When Br4CuLiRb (space group I-4m2) is calculated with PET-OMat-S (machine-learned potential), the bulk modulus is 12 GPa.
As measured, BeSe (F-43m) has a bulk modulus of 92.2 GPa. When zinc-blende BeSe is calculated with PET-OMAD-S (machine-learned potential), the bulk modulus is 76 GPa.
In experiments on CSi (P63mc), the bulk modulus is 218.4 GPa (6H, pressure derivative fixed at 4.19, XRD). When 6H-CSi (space group P63mc) (initialized in the P63mc phase) is calculated with LDA, the bulk modulus is 228 GPa.
We ran LDA on MgTe (space group F-43m) and found that its bulk modulus is 39 GPa.
We ran PET-OMat-S (machine-learned potential) on AlGaNP (space group P3m1) and found that its bulk modulus is 111 GPa.
When CoNi2Pd (space group P4/mmm) is calculated with EAM (force field), the bulk modulus is 156 GPa.
When BaO6SrTa2 (space group Fm-3m) is calculated with PBEsol, the bulk modulus is 200 GPa.
Experimentally, Rh (Fm-3m) has a bulk modulus of 270.4 GPa (300 K). When Rh (space group Fm-3m) is calculated with GFN1-xTB (tight binding), the bulk modulus is 194 GPa.
When N2OTi2 (space group Cmc21) is calculated with MACE-MPA-0+D3(BJ) (machine-learned potential), the bulk modulus is 30 GPa.
When Al2PAs (space group Pmn21) is calculated with GFN1-xTB (tight binding), the bulk modulus is 69 GPa.
We ran EAM (force field) on TiW4 (space group C2/m) and found that its bulk modulus is 240 GPa.
When AlGaInP3 (space group Cm) is calculated with PBE, the bulk modulus is 72 GPa.